Computed values

1. HfV$_{2}$B$_{4}$ (space group Immm): r2SCAN plasma frequency 3.21 eV, Fermi velocity v$_{F}$ (rms) 4.55 ×10⁵ m/s, interconnect figure of merit ρλ 23.4 ×10⁻¹⁶ Ω m², smallest principal plasma frequency 2.98 eV, largest principal plasma frequency 3.49 eV, ρλ product along the best axis 19.3 ×10⁻¹⁶ Ω m²